DFT results

compound; space group; case; theory; remark; result
MgO; -; nitrogen substitutional on oxygen adjacent to a nitrogen substitutional on oxygen, charge +2, spin 1, about D2h symmetry, nucleus: O with 6 Mg at 2.06 to 2.17 Å, 3.41 Å from the atom with the most spin, mean of 8 alike; DD-PBE0 on HSE06 geometries; -; "isotropic ¹⁷O HFCC -0.34 MHz; electron–nuclear dipolar coupling constant T for ¹⁷O (A∥ = A_iso + 2T) -0.40 MHz; ¹⁷O quadrupolar coupling constant C_Q -0.81 MHz; spin density integrated over the atom's Voronoi cell 0.003 electrons"
monoclinic HfO2; -; tantalum substitutional on hafnium adjacent to an yttrium substitutional on hafnium, charge +1, spin 1/2, about C1 symmetry, nucleus: O with 2 Hf at 2.14 to 2.15 Å and 1 Y at 2.37 Å, with the most spin; HSE06; -; "isotropic ¹⁷O HFCC -44.5 MHz; electron–nuclear dipolar coupling constant T for ¹⁷O (A∥ = A_iso + 2T) -118 MHz; ¹⁷O quadrupolar coupling constant C_Q -14.2 MHz; quadrupolar asymmetry parameter η_Q 0.29; spin density integrated over the atom's Voronoi cell 0.797 electrons; site-projected net spin of s character (PAW sphere) 0.011 electrons"
HfSiO4; I41/amd; lanthanum substitutional on hafnium adjacent to a phosphorus substitutional on silicon, charge +1, spin 1/2, about C2v symmetry, nucleus: O with 1 Si at 1.61 Å and 2 Hf at 2.09 to 2.34 Å, 4.18 Å from the atom with the most spin, mean of 2 alike; HSE06; -; "isotropic ¹⁷O HFCC -7.56 MHz; electron–nuclear dipolar coupling constant T for ¹⁷O (A∥ = A_iso + 2T) -13.2 MHz; ¹⁷O quadrupolar coupling constant C_Q 3.41 MHz; quadrupolar asymmetry parameter η_Q 0.36; spin density integrated over the atom's Voronoi cell 0.077 electrons; site-projected net spin of s character (PAW sphere) 0.002 electrons"
A-type La2O3; -; yttrium substitutional on lanthanum, charge +1, spin 1/2, about C1 symmetry, nucleus: O with 1 Y at 2.26 Å and 3 La at 2.38 to 2.49 Å, 3.01 Å from the atom with the most spin; HSE06; -; "isotropic ¹⁷O HFCC -3.93 MHz; electron–nuclear dipolar coupling constant T for ¹⁷O (A∥ = A_iso + 2T) -5.65 MHz; ¹⁷O quadrupolar coupling constant C_Q -1.01 MHz; quadrupolar asymmetry parameter η_Q 0.16; spin density integrated over the atom's Voronoi cell 0.030 electrons; site-projected net spin of s character (PAW sphere) 0.001 electrons"
ordered Hf0.5Zr0.5O2; Pc; manganese substitutional on hafnium, polar orthorhombic phase, Hf and Zr in alternate (001) planes, charge -2, spin 5/2, about C1 symmetry, nucleus: O with 1 Zr at 2.04 Å, 1 Hf at 2.06 Å and 1 Mn at 2.09 Å, 2.09 Å from the atom with the most spin; DD-PBE0 on HSE06 geometries; -; "isotropic ¹⁷O HFCC -6.45 MHz; electron–nuclear dipolar coupling constant T for ¹⁷O (A∥ = A_iso + 2T) -0.89 MHz; ¹⁷O quadrupolar coupling constant C_Q 1.29 MHz; spin density integrated over the atom's Voronoi cell 0.050 electrons"
antiferrodistortive SrTiO3; -; cadmium substitutional on titanium, charge -1, spin 1/2, about C1 symmetry, nucleus: O with 1 Ti at 1.79 Å, 1 Cd at 2.15 Å and 4 Sr at 2.62 to 2.99 Å, 4.87 Å from the atom with the most spin; HSE06; "this charge is never the stable one; some of the distortion may be the host's own"; "isotropic ¹⁷O HFCC -4.34 MHz; electron–nuclear dipolar coupling constant T for ¹⁷O (A∥ = A_iso + 2T) -2.03 MHz; ¹⁷O quadrupolar coupling constant C_Q -0.92 MHz; quadrupolar asymmetry parameter η_Q 0.29; spin density integrated over the atom's Voronoi cell 0.011 electrons; site-projected net spin of s character (PAW sphere) 0.001 electrons"
beta-Ga2O3; -; sulfur substitutional on oxygen adjacent to a missing gallium atom, charge 0, spin 1/2, on the Ga site with 4 O at a mean 1.84 Å and the O site with 3 Ga at a mean 1.87 Å, about C1 symmetry, nucleus: O with 3 Ga at 1.92 to 1.98 Å, 2.4 Å from the atom with the most spin; DD-PBE0 on HSE06 geometries; a lower, rearranged state exists; "isotropic ¹⁷O HFCC -117 MHz; electron–nuclear dipolar coupling constant T for ¹⁷O (A∥ = A_iso + 2T) -33.9 MHz; spin density integrated over the atom's Voronoi cell 0.206 electrons"
zircon (ZrSiO4); -; aluminum substitutional on silicon adjacent to interstitial hydrogen, charge -1, spin 1/2, about C1 symmetry, nucleus: O with 1 H at 0.98 Å, 1 Al at 1.78 Å and 2 Zr at 2.25 to 2.35 Å, 2.25 Å from the atom with the most spin; PBEsol on HSE06 geometries; this charge is never the stable one; "isotropic ¹⁷O HFCC 3.27 MHz; electron–nuclear dipolar coupling constant T for ¹⁷O (A∥ = A_iso + 2T) -1.05 MHz; ¹⁷O quadrupolar coupling constant C_Q -5.69 MHz; spin density integrated over the atom's Voronoi cell 0.020 electrons"
monoclinic ZrO2; -; fluorine substitutional on oxygen adjacent to a titanium substitutional on zirconium, charge -1, spin 1, on the O site with 3 Zr at a mean 2.09 Å, about C1 symmetry, nucleus: O with 3 Zr at 2.12 to 2.20 Å and 1 Ti at 2.29 Å, 2.29 Å from the atom with the most spin; DD-PBE0 on HSE06 geometries; -; "isotropic ¹⁷O HFCC 1.81 MHz; electron–nuclear dipolar coupling constant T for ¹⁷O (A∥ = A_iso + 2T) 0.52 MHz; spin density integrated over the atom's Voronoi cell 0.024 electrons"
bixbyite Y2O3; -; silicon substitutional on yttrium adjacent to a missing yttrium atom, charge -1, spin 1/2, on the Y site with 6 O at a mean 2.28 Å and the Y site with 6 O at a mean 2.28 Å, about C1 symmetry, nucleus: O with 1 Si at 1.68 Å and 3 Y at 2.53 to 2.87 Å, 2.72 Å from the atom with the most spin; r2SCAN on HSE06 geometries; "this charge is never the stable one; in a test radical the isotropic part was over 25% off the all-electron value"; "isotropic ¹⁷O HFCC -15.1 MHz; electron–nuclear dipolar coupling constant T for ¹⁷O (A∥ = A_iso + 2T) -12.2 MHz"
ZnO; -; iridium substitutional on zinc, charge +2, spin 1/2, about Cs symmetry, nucleus: O with 3 Zn at 2.01 to 2.03 Å and 1 Ir at 2.07 Å, 2.07 Å from the atom with the most spin; HSE06; "sensitive to the k-mesh; rough, as it's sensitive to the k-mesh"; "isotropic ¹⁷O HFCC -1.19 MHz; electron–nuclear dipolar coupling constant T for ¹⁷O (A∥ = A_iso + 2T) -1.89 MHz"
α-Al2O3; R-3c; Ta on Al's site, charge -1, spin 3/2, about C3 symmetry, nucleus: O with 3 Al at 1.81 to 1.99 Å and 1 Ta at 2.16 Å, 2.16 Å from the atom with the most spin, mean of 3 alike; PBEsol on HSE06 geometries; -; "isotropic ¹⁷O HFCC -1.96 MHz; electron–nuclear dipolar coupling constant T for ¹⁷O (A∥ = A_iso + 2T) 1.47 MHz; ¹⁷O quadrupolar coupling constant C_Q 2.27 MHz; spin density integrated over the atom's Voronoi cell 0.097 electrons"
bixbyite In2O3; -; aluminum substitutional on indium adjacent to a nitrogen substitutional on oxygen, charge +2, spin 1/2, on the In site with 6 O at a mean 2.19 Å, about C1 symmetry, nucleus: O with 1 N at 1.37 Å and 2 In at 2.28 to 2.36 Å, 1.37 Å from the atom with the most spin; HSE06; -; "isotropic ¹⁷O HFCC -21.4 MHz; electron–nuclear dipolar coupling constant T for ¹⁷O (A∥ = A_iso + 2T) -36.9 MHz; ¹⁷O quadrupolar coupling constant C_Q -11.3 MHz; quadrupolar asymmetry parameter η_Q 0.84; spin density integrated over the atom's Voronoi cell 0.205 electrons; site-projected net spin of s character (PAW sphere) 0.004 electrons"
rutile TiO2; -; magnesium substitutional on titanium adjacent to a missing oxygen atom, charge +1, spin 1/2, about C1 symmetry, nucleus: O with 2 Ti at 1.99 to 2.24 Å and 1 Mg at 2.00 Å, with the most spin; r2SCAN on HSE06 geometries; "this charge is never the stable one; in a test radical the isotropic part was over 25% off the all-electron value"; "isotropic ¹⁷O HFCC -94.6 MHz; electron–nuclear dipolar coupling constant T for ¹⁷O (A∥ = A_iso + 2T) -117 MHz"
alpha-quartz GeO2; -; aluminum substitutional on germanium adjacent to a fluorine substitutional on oxygen, charge -1, spin 1/2, about C1 symmetry, nucleus: O with 2 Ge at 1.73 to 1.76 Å, 3.29 Å from the atom with the most spin; PBEsol on HSE06 geometries; this charge is never the stable one; "isotropic ¹⁷O HFCC -15.7 MHz; electron–nuclear dipolar coupling constant T for ¹⁷O (A∥ = A_iso + 2T) -0.55 MHz; ¹⁷O quadrupolar coupling constant C_Q -7.31 MHz; spin density integrated over the atom's Voronoi cell 0.013 electrons"
alpha-quartz SiO2; P3221; hafnium substitutional on silicon adjacent to interstitial lithium, charge 0, spin 1/2, about C2 symmetry, nucleus: O with 1 Si at 1.60 Å and 1 Hf at 1.94 Å, 1.94 Å from the atom with the most spin, mean of 2 alike; HSE06; this charge is never the stable one; "isotropic ¹⁷O HFCC -6.01 MHz; electron–nuclear dipolar coupling constant T for ¹⁷O (A∥ = A_iso + 2T) -1.09 MHz; ¹⁷O quadrupolar coupling constant C_Q -2.66 MHz; quadrupolar asymmetry parameter η_Q 0.04; spin density integrated over the atom's Voronoi cell 0.041 electrons; site-projected net spin of s character (PAW sphere) 0.001 electrons"